* bare amorphous InGaZnO4, surface Ga atom (bonded to 3 O, and to F of the adsorbate; 1.1 Å below the adsorbate-free surface's top heavy atom) beside intact adsorbed MoF6, coverage 0.86 per nm²: HSE06 ΔSCF on r²SCAN+rVV10 geometries (remark: its lab check passed, but had no case like this; one small patch, and a learned potential made the glass; partly dissociated, with a bond stretched by over 18%; its calibration, in a metal, may not carry over; a bond of the surface opens) Ga 2p3/2 XPS binding energy referred to the vacuum level of the surface before adsorption and calibrated to a single measured peak 1124.23 eV